DFT results

Within DFT-r2SCAN, an O atom (bonded to 2 Ga and 2 Zn; 2.92 Å from the defect) at an O vacancy (charge 0; the missing O was bonded to 2 Ga and 1 Zn; nearest metals Ga at 1.4 Å, Ga at 1.7 Å, Zn at 2.1 Å, Ga at 3.5 Å and Ga at 3.8 Å) in amorphous GaZnO_x (Ga/Zn = 2/1) (remark: not checked against measurements; a learned potential made the glass; with the core hole its sign may differ) is found to have an initial-state O 1s binding-energy shift (relative to its element's mean in the defect-free film) of 0.33 eV and an initial-state O 1s binding-energy shift (relative to the same atom without the defect) of -0.01 eV. C interface diffusion at the Rh(111) ∥ TaN(0001) CSL interface (WC-type TaN, Ta termination) (coincidence-site match of 16:13 surface cells, θ = 13.9°, TaN strain 1.5%, 1.5%) was studied in RPBE (remark: the same calculation in r2SCAN missed its lab check; an idealized interface; metastable, as the host can rebuild around the defect), where its energy of the substitutional C above the most stable state of C there equals 1.77 eV. Within transition-state theory on RPBE//r2SCAN+rVV10, the etch step (*Ge)2(*GeH)Ge(OH) + H2O(g) → (*Ge)(*GeH)Ge(OH)2 + *GeH (H2O breaking the Ge-Ge back bond) on germanium (100)-(2×1) surface whose dimers each carry one OH and one H, with OH always on the same side of the row (at the Ge that loses its 2.45 Å bond, starting from O at 1.80 Å and Ge at 2.44, 2.45, 2.52 Å, 1.28 nm² surface cell) (remark: r2SCAN+rVV10 missed its lab check on barriers) is found to have a log10 of the rate of crossing the barrier in s⁻¹ (from the gas at 1 Torr, per free site, 25 °C) of -21.3, a log10 of the rate of crossing the barrier in s⁻¹ (from the gas at 1 Torr, per free site, 250 °C) of -11.3, a log10 of the rate of crossing the barrier in s⁻¹ (from the gas at 1 Torr, per free site, 600 °C) of -5.7, a log10 of the rate constant of crossing the barrier in s⁻¹ (from the adsorbed state, 25 °C) of -14.8 and a log10 of the rate constant of crossing the barrier in s⁻¹ (from the adsorbed state, 250 °C) of -3.3. the reaction Co(tmeda)Cl2* → Co(CH3N(CH3)CH2CHN(CH3)CH3)Cl2* + H* on Si-terminated CoSi2(111) precovered with 6.1 I per nm² (1.49 nm² cell, tmeda: tetramethylethylenediamine) was studied in optB88-vdW//rev-vdW-DF2 (remark: the same calculation in rev-vdW-DF2 missed its lab check on clean surfaces' barriers; the barrier may be too high, as the path starts above the reactants' lowest state; the layer rearranges into a higher form than its reference, and a lower one may exist; the search may have missed a lower arrangement of the layer), where its energy of the transition state relative to the gas-phase reactant equals 2.07 eV.